DFT-r2SCAN run on rutile GeO2 (space group P42/mnm), Mo migration by the interstitial mechanism, path: the lowest for long-range travel along one line, charge +2 (remark: a rival form or path lies close; the supercell may bias an open shell's anisotropy; not checked against measurements) finished: migration barrier at a hydrostatic volumetric strain of -1.5% = 1.771 eV, migration barrier at a hydrostatic volumetric strain of +1.5% = 1.965 eV, activation energy for migration under -2% biaxial strain in the (001) plane = 1.964 eV, activation energy for migration under +2% biaxial strain in the (001) plane = 1.627 eV, lowest migration barrier over all orientations with uniaxial stress along [100] giving -1% strain = 1.872 eV, lowest migration barrier over all orientations with uniaxial stress along [100] giving +1% strain = 1.831 eV